| Compound | Space group | Theory | Result |
|---|---|---|---|
| Hg2InSe | C2/m | GGA-PBEsol | theoretical Eg 0.00 eV |
| CuTe₂Zr₆ | P-62m | GGA-PBEsol | formation energy per atom -0.57 eV/atom |